{"formula": "orthorhombic K2SrBeI4Br2", "sg": "Cmc21", "xc": "r²SCAN", "shear modulus [GPa]": 5, "Young's modulus [GPa]": 13}
{"formula": "trigonal Li5MgHf18N24", "sg": "P-3m1", "xc": "r²SCAN", "shear modulus [GPa]": 192, "Young's modulus [GPa]": 461}
{"formula": "tetragonal SrPb3O", "sg": "P4/nmm", "xc": "r²SCAN", "shear modulus [GPa]": 20, "Young's modulus [GPa]": 51}
{"formula": "cubic TiTc2Te", "sg": "Fm-3m", "xc": "r²SCAN", "shear modulus [GPa]": 99.7, "Young's modulus [GPa]": 260}